DFT results

| crystal | space group | case | theory | ionization potential [eV] | experiment |
|---|---|---|---|---|---|
| Be2NOF5(100) surface | P2_12_12_1 | - | r2SCAN+rVV10 | 8.89 | - |
| thortveitite-type lutetium pyrosilicate(110) surface | - | - | r²SCAN | 6.83 | - |
| cobalt antimony sulfide(001) surface | Pbca | NSP calculation | r²SCAN | 5.29 | - |
| hafnium diselenide(0001) surface | R-3m | - | r2SCAN+rVV10 | 5.88 | - |
| TlPaO3(100) surface | Pm-3m | - | r²SCAN | 5.52 | - |
| NiWO(PO4)2 | Pnma | (001) surface | r2SCAN+U | 8.48 | - |
| AlGeF5 | P212121 | (100) surface | r²SCAN | 7.49 | - |
| monoclinic gallium telluride(20-1) surface | C2/m | - | r2SCAN+rVV10 | 5.17 | GaTe (C2/m): ionisation energy = 4.95 eV |
| monoclinic iron phosphate(11-1) surface | - | - | r2SCAN+U | 7.65 | - |
| MgSnSb2(110) surface | I-42d | - | r²SCAN | 5.05 | - |
| Ba6N2Se3 | R-3c | (11-20) surface | r²SCAN | 3.58 | - |
| B8 magnesium telluride(11-24) surface | - | - | GGA-PBEsol | 5.04 | - |
| Cs2MgTiTe4(001) surface | C2/c | - | r2SCAN+rVV10 | 4.57 | - |
| BiAlTeO6 | P-31c | (0001) surface | r²SCAN | 5.44 | - |
| In2Ga2AsP3(101) surface | C2 | - | r²SCAN | 5.42 | - |
| Ba3Mg6Bi5Sb(01-16) surface | P-3m1 | - | r²SCAN | 3.81 | - |
| tetragonal barium peroxide(001) surface | - | - | r2SCAN+rVV10 | 4.64 | - |
| SrIr2O4(100) surface | Pnma | - | r²SCAN | 1.63 | - |
| tungsten trioxide(011) surface | P2_1/c | - | r²SCAN | 8.23 | - |
| CaLaAgS3(101) surface | Pnma | - | r²SCAN | 5.44 | - |
| Os2Ga5Al(100) surface | Cmm2 | - | r²SCAN | 4.47 | - |
| Si2BO4N(10-10) surface | P6_3/m | - | r2SCAN+rVV10 | 7.78 | - |
| Rb2HfO3(110) surface | Cmcm | - | r²SCAN | 3.27 | - |
| AuVO3(010) surface | Fmmm | - | r²SCAN | 5.67 | - |